crystal & symmetry & functional & remark & K$_{0}$ [GPa] \\
\hline
Cd$_{3}$Ga$_{3}$S$_{2}$Sb$_{3}$Se & Cm & GGA-PBEsol & doubtful: it relaxed to a cell whose proportions differ from the given one's by over 8% & 54 \\